DFT results

hexagonal Mo<sub>3</sub>WS<sub>8</sub> [P-6m2, no. 187], uniaxial strain ∥ [11-20]: -0.75%
functional: GFN1-xTB (tight binding)
m<sub>e</sub>*: 0.92 m₀

Sc2In2GaN5 [R3m], +1.5% biaxial strain in the (0001) plane, other dimensions held
functional: TPSS
m<sub>e</sub>*: 0.19 m₀